DFT results

According to GGA-PBEsol, LiZnN [F-43m] (remark: without LO-TO splitting) has an ω_max(Γ) of 480 1/cm.